| compound | space group | case | functional | result |
|---|---|---|---|---|
| In2BiTe | R-3m | - | r2SCAN | volume 30 A^3/atom |
| BaSrLuBiO6 | Pc, monoclinic | gap: own | MPB, on r2SCAN | shortest wavelength with anomalous dispersion in a waveguide 919 nm |